Computed values

Within DFT-r2SCAN, PtZn5Co3 (space group Imm2) (remark: doubtful: it includes the strain energy of another functional's geometry) is found to have a PtZn8–PtCo8 mixing energy (I4/mmm endmembers as reference) of 50.27 meV per atom.